DFT results

amorphous In-Ga-Zn oxide (In:Ga:Zn = 3:1:1), O atom (bonded to 3 In and 1 Zn; 3.22 Å from the defect) at an O vacancy (charge 0; the missing O was bonded to 3 In; nearest metals In at 1.7 Å, In at 1.8 Å, In at 2.2 Å, In at 3.2 Å and Ga at 3.6 Å) by r2SCAN (remark: such values missed their lab check; a learned potential made the glass) -> C_Q(¹⁷O) 2.21 MHz, η (EFG) 0.23
gas-phase ligand exchange Ir(acac)(CO)2 + Si2H6 → IrH(CO)2 + CH3C(O)CHC(CH3)OSiH2SiH3, acac: acetylacetonate by ωB97X-D3(BJ) -> entropy of reaction at 298 K and 1 bar 45.4 J/(mol K), ΔZPVE from reactants to products -0.9 kJ/mol
IrSi (iridium silicide) [Pnma, orthorhombic], interstitial oxygen (O_i), other low-energy O position, 2 Si + 1 Ir coordination, distance to nearest ideal Si site 1.39 Å by r2SCAN (remark: rough, from a coarse k-mesh) -> relaxation volume 9.7 Å³
NH(ads) on CoAl(110) with Al/Co termination by rev-vdW-DF2 -> d_min(N–Al), adsorbate N to surface Al 1.85 Å, d_min(N–Co), adsorbate N to surface Co 1.92 Å, length of the N–H bond in the adsorbed state 1.02 Å
Si–N bond-breaking reaction of Si(OH)3-N(SiH3)2 (a cluster representing silicon nitride) with HF and acetic acid in water, associative route in 1 M pre-associated etchant with 3 extra explicit solvent waters by ωB97M-V/SMD//B3LYP-D4 (remark: this method missed its lab check) -> ΔG_PC relative to isolated reactants (T = 25 °C) -27.7 kJ/mol
pair of neutral He and Ga atoms in vacuum, lowest-lying state found, classical elastic scattering, repulsive part of the interaction, vs. relative kinetic energy by scalar-relativistic Hartree-Fock (remark: not checked against measurements) -> diffusion cross section at 100 eV 1.32 Å², diffusion cross section at 300 eV 0.609 Å², diffusion cross section at 1000 eV 0.234 Å², diffusion cross section at 3000 eV 0.0850 Å²
a shorted capacitor of polar (Pca21) Hf0.5Zr0.5O2 (111) between N-ended MoN(0001) electrodes, 6 cation planes thick, ordered alloy, NiAs-type MoN strained to fit the film, abrupt single-domain model, polarization counted from cubic fluorite, at the interface that the polarization points toward by r2SCAN+rVV10 (remark: not checked against measurements; the electrode is strained by up to 5.4%; an electrode reconstructed) -> number of contacts per unit area between film Zr and electrode N atoms 8.8 per nm², shortest Zr(film)–N(electrode) distance 2.33 Å, mean contact distance d(Zr_film–N_electrode) 2.55 Å, number of contacts per unit area between film Zr and electrode Mo atoms 6.6 per nm², shortest Zr(film)–Mo(electrode) distance 3.40 Å, mean contact distance d(Zr_film–Mo_electrode) 3.66 Å
adsorbate-free Si(100) with buckled Si-Si dimers in a p(2×2) arrangement, Si atom (in C4H13N2Si; bonded to H and 2 N, and to Si of the surface) of reacted SiH(NMe2)3 (split into C4H13N2Si (on Si) and C2H6N (on Si)), surface coverage 0.85 nm⁻² by r2SCAN ΔSCF on r2SCAN+rVV10 geometries (remark: its lab check passed, but had no case like this; other products may be lower) -> Si 2p3/2 XPS peak position on a binding-energy scale zeroed at the adsorbate-free surface's vacuum level and calibrated with one measured line 106.23 eV, Si 2p3/2 chemical shift referenced to the substrate's own Si 2p3/2 line 1.99 eV, Si 2p3/2 initial-state shift vs. the substrate line 1.14 eV, ΔBE_final(Si 2p3/2) vs. substrate peak 0.85 eV